Simulation summary

[r2SCAN+rVV10] P-4m2 AlInP2(112) [zincblende (110)] on Pnma PbBr2(100): interface separation energy = 0.59 J/m^2, minimum distance across the interface d_min = 2.43 angstrom, potential step due to the interface dipole = -0.52 eV
[r2SCAN+rVV10] Pnma GeS(100) grown on F4̄3m AlSb(110): interface separation energy = 0.31 J/m^2, minimum distance across the interface d_min = 2.32 angstrom, potential step due to the interface dipole = -0.73 eV
[r2SCAN+rVV10] Pm3̄m RuAl(110) grown on P6₃/mmc Ti(0001): interface separation energy = 5.24 J/m^2, minimum distance across the interface d_min = 2.32 angstrom, ΔΦ (RuAl relative to Ti) = 0.14 eV
[r2SCAN+rVV10 with HSE06 band edges] P63/mmc MoSe2(0001) on Cmce P(010): valence band offset (MoSe₂ relative to P) = -0.86 eV, conduction band offset (MoSe₂ relative to P) = 0.15 eV
[r2SCAN+rVV10] Fm3̄m ScAs(100) grown on Pm3̄m TbHg(110): interface separation energy = 1.55 J/m^2, minimum distance across the interface d_min = 2.88 angstrom, ΔΦ (ScAs relative to TbHg) = 0.62 eV
[HSE06] C in place of As at the interface of TiN(001) on In0.5Ga0.5As(001), 1.44×10¹⁴ per cm² (remark: the Fermi level reaches a band edge; an idealized interface; the same calculation in r2SCAN failed its lab check on Si and Ge): n-type Schottky barrier height = 0.58 eV, SBH for holes = 0.05 eV
[a dielectric-dependent hybrid + SOC] interface of BiScO₃ with Sr₀.₅Pb₀.₅Zr₀.₂₅Ti₀.₇₅O₃ grown on BiScO₃(001): valence band offset (BiScO₃ relative to Sr₀.₅Pb₀.₅Zr₀.₂₅Ti₀.₇₅O₃) = -0.055 eV, calculated bandgap of BiScO₃ = 3.488 eV, calculated bandgap of Sr₀.₅Pb₀.₅Zr₀.₂₅Ti₀.₇₅O₃ = 2.667 eV
[r2SCAN+rVV10] WC-ended ζ-Fe2N-structured W₂C(110) with a Cu(001) overlayer: work of interfacial separation per unit area = 3.32 J/m^2, work of adhesion Wad (at most 2γ_metal) = 3.32 J/m^2, contact angle θ = 50 deg, metal–substrate distance = 1.45 angstrom